Computed values

formula & case & theory & remark & shortest bond from adsorbate P to surface Au [angstrom] \\
\hline
PH₃ adsorbed on the bare (111) facet of Au & molecular adsorption, coverage 0.86 nm⁻² & rev-vdW-DF2 & the real surface's reconstruction is left out & 2.38 \\